bare CoSi2(111) slab whose topmost trilayer is Si–Co–Si, C atom (bonded to 3 C and Pt) of intact adsorbed Pt(MeCp)Me3, coverage 0.91 per nm² by r2SCAN ΔSCF on r2SCAN+rVV10 geometries (remark: not checked against measurements) -> core-level C 1s binding-energy shift (relative to C bonded to 3 C and Pt in gaseous Pt(MeCp)Me3, after adding the adsorbate-free surface's work function) -0.16 eV, initial-state part of the C 1s shift (relative to C bonded to 3 C and Pt in gaseous Pt(MeCp)Me3, after adding the adsorbate-free surface's work function) 1.70 eV, final-state (screening) part of the C 1s shift (relative to C bonded to 3 C and Pt in gaseous Pt(MeCp)Me3, after adding the adsorbate-free surface's work function) -1.86 eV
reaction Al(iPr-amd)Cl* → AlCl* + iPr-amd* on Al-terminated θ-CuAl2(001), iPr-amd: N,N'-diisopropylacetamidinate by RPBE//rev-vdW-DF2 -> activation energy from the adsorbed reactant 0.55 eV
B2H6/H(1 ML, fcc)/Ru(0001), coverage 0.99 per nm², intact by r2SCAN+rVV10 -> minimum nonbonded H(ads)···Ru(surf) distance 3.21 Å, largest adsorption-induced change in B-H bond length 0.004 Å
added In atom in a-Ta2O5, charge +3, mean over cells by PBEsol on r2SCAN geometries (remark: not checked against measurements; a learned potential made the glass) -> effective migration barrier over 10 Å, measured from the lowest site 1.95 eV
(334)[1-10] symmetric tilt CSL boundary (Σ = 17) in diamond-lattice Si by r2SCAN meta-GGA (remark: from thin grains and few k-points, so it can be tenths of an eV off; may depend on the cell's size) -> highest occupied state energy referenced to the bulk valence-band maximum -0.03 eV, lowest unoccupied level minus the bulk CBM -0.01 eV
adsorbate-free Rh(111), O atom (bonded to H and C, and to Rh of the surface; donating an H bond to O) of intact adsorbed acetylacetone (enol), coverage 1.01 per nm² by r2SCAN on r2SCAN+rVV10 geometries -> Bader charge on O in the ground state -1.18 e, final-state Bader charge of O, including the core-hole charge -0.78 e, Bader electrons gained by the adsorbate upon core-hole creation (overestimates the charge transfer) 0.66
Si-terminated MoSi2(10-11) slab (hexagonal bulk structure) with SiH2SiH2 adsorbed by rev-vdW-DF2 (remark: some starts fell apart, so it may be short-lived) -> net QTAIM charge on the adsorbate -0.51 e, ΔΦ upon adsorption (1 adsorbate per 1.07 nm²) -0.36 eV, ω_max of the adsorbate (harmonic) 2113 cm^-1
oxygen vacancy in low-density amorphous InGaZnO4 (5.53 g/cm³), mean over O sites bonded to 3 In + 1 Zn by r2SCAN meta-GGA (remark: a learned potential made the glass; not checked against measurements) -> relative site energy versus the average O site (q = +2) -0.26 eV
substitutional Rh on the Ta site in amorphous Ta39Al14N47, mean over sites by PBEsol on r2SCAN geometries (remark: not checked against measurements; a learned potential made the glass; some hops don't start from their lowest state; sites were chosen for an easy hop of the host's atom) -> migration barrier into a neighboring Ta vacancy 1.49 eV
a free-standing (-101) film of 8 cation layers cut from monoclinic (P21/c) HfO2, with 1 × (O replaced by 2 Cl) on each face per 35 Å² cell by one-shot HSE06 on r2SCAN+rVV10 orbitals and geometries (remark: not checked against measurements; the k-mesh can miss a band edge) -> two-surface average ionization energy (IE) 9.08 eV, electron affinity referenced to the mean vacuum level of the two surfaces 3.82 eV, calculated band gap (counting any surface states) 5.25 eV
alpha-quartz silicon dioxide, O_i, charge 0, atom: O with 1 O at 1.48 Å and 1 Si at 1.66 Å, part of the defect by PBEsol ΔSCF on r2SCAN geometries (remark: such values missed their lab check; less sure, as charge may have moved towards the hole) -> O 1s core-electron binding energy shift (ΔCEBE) relative to the pristine lattice 0.81 eV
neutral P atom interacting with a neutral K atom in vacuum, lowest electronic state found, classical scattering by the repulsive part of the potential, by centre-of-mass energy by scalar-relativistic MP2 (remark: not checked against measurements) -> MTCS at 100 eV 3.38 Å², MTCS at 300 eV 1.91 Å², MTCS at 1000 eV 0.815 Å², MTCS at 3000 eV 0.351 Å²
neutral Ge atom interacting with a neutral Kr atom in vacuum, lowest electronic state found, classical scattering by the repulsive part of the potential, Ge striking Kr at rest, by laboratory energy by scalar-relativistic r2SCAN (remark: not checked against measurements) -> −(1/N)(dE/dx)_n at E = 187 eV 401 eV Å², −(1/N)(dE/dx)_n at E = 560 eV 718 eV Å², −(1/N)(dE/dx)_n at E = 1867 eV 1310 eV Å², −(1/N)(dE/dx)_n at E = 5600 eV 2050 eV Å²
HCOOH adsorbed on bare RuAl(110), coverage 1.00 per nm², intact by rev-vdW-DF2 (remark: at best metastable, as a reacted form is lower in r2SCAN+rVV10) -> shortest C_ads–Ru_surf bond distance 2.06 Å
β-Si3N4 in P63/m, Ge on Si's site, charge -2, Ge relaxed off the site, like an interstitial beside a vacancy, no free-carrier scattering, 1e20 defects/cm³, 300 K, relaxation-time approximation by PBEsol (partly with r2SCAN force constants) + T-matrix and Boltzmann transport (remark: the same calculation in r2SCAN missed its lab check on dopants that give free carriers; the defect's scattering is probably a little low; may not be converged in the phonon mesh; this method makes the pure crystal's conductivity far too high) -> frequency below which phonons carry 50% of the heat 2.6 THz, Λ_ph at 50% cumulative κ_ph 260 nm
3C-CSi in F-43m, No. 216, Mn incorporated on the C sublattice, μ_i = μ_i(pure element) for every species by HSE06 hybrid DFT (remark: a hybrid suits this metal reservoir poorly; not checked against measurements) -> formation energy for E_F in the middle of the band gap 4.89 eV, lowest-formation-energy charge state at midgap 2 e, energy of formation for net charge +2 with the electron chemical potential at the VBM 2.66 eV, energy of formation for net charge +1 with the electron chemical potential at the VBM 4.22 eV, energy of formation for net charge 0 with the electron chemical potential at the VBM 6.32 eV
the gas-phase protolysis WH2Cp2 + N2H4 → WH(NH2NH)Cp2 + H2 by PW6B95-D3(BJ)//ωB97X-D3(BJ) (remark: the same calculation in ωB97M-V missed its lab check on transition metals' reaction enthalpies) -> reaction enthalpy ΔH_r (298 K) 38.7 kJ/mol
fluorine incorporated in place of oxygen in an amorphous Ga-Zn-O network (Ga-to-Zn ratio of 5 to 1), at an O site originally bonded to Ga at 1.90 Å, Ga at 1.92 Å, Zn at 2.01 Å, Zn at 2.12 Å by r2SCAN meta-GGA (remark: a learned potential made the glass; not checked against measurements; one site in one model) -> (-1/+1) charge transition level below the CBM -0.38 eV
gas-phase dissociative ionization e⁻ + Nb(OEt)2 → Nb(OEt)⁺ + OEt + 2 e⁻ by B2GP-PLYP-D3(BJ)//ωB97X-D3(BJ) (remark: not checked against measurements; a structure keeps a stray imaginary mode) -> 0 K thermochemical limit for the reaction 11.21 eV
NiAl(110) slab with one W atom substituted at the Ni site 4.2 Å below its Al/Ni-terminated surface by RPBE on rescaled rev-vdW-DF2 geometries (remark: the same calculation in rev-vdW-DF2 missed its lab check on pure metals) -> formation energy of substitutional W on the Ni site, referenced to solid W and ferromagnetic solid Ni 2.33 eV
(Gd,Ti):HfO2, tetragonal P42/nmc, 6.25% Gd plus 3.12% Ti cation-site substitution with compensating vacancies on 1.56% of O sites, stress-free, one quasi-random Hf29Gd2TiO63 cell by DFT-LDA (remark: the same calculation in r2SCAN+rVV10 missed its lab check) -> ΔE relative to the polar Pca2_1 phase 10.7 meV per formula unit
atomic Al adsorbed on Al/Ir-terminated IrAl(110) by optB88-vdW//rev-vdW-DF2 (remark: the same calculation in rev-vdW-DF2 missed its lab check) -> formation energy against Al(s) -0.91 eV
TiN(111), with a full layer of O in the places of the next N, and H on one O in three, butylphosphonic acid adsorbed, 0.93 nm² cell, gas at 10 Pa by transition-state theory on optB88-vdW//r2SCAN+rVV10 (remark: not checked against measurements) -> log₁₀ of the equilibrium fractional surface coverage of the undissociated molecule at 250 °C, reactions excluded -0.3
amorphous gallium-zinc oxide (2:1 Ga:Zn), O atom (bonded to 2 Ga and 1 Zn; 2.74 Å from the defect) at interstitial H (charge -1; as H on metal; nearest metals Ga at 1.6 Å, Ga at 2.1 Å, Ga at 2.9 Å, Zn at 3.1 Å and Zn at 3.2 Å) by HSE06 on r2SCAN geometries (remark: such values missed their lab check; a learned potential made the glass; usually not the lowest form at this charge; includes a lasting rearrangement of the glass; the sign means little, as η is near 1) -> ¹⁷O NMR quadrupolar coupling parameter C_Q -5.40 MHz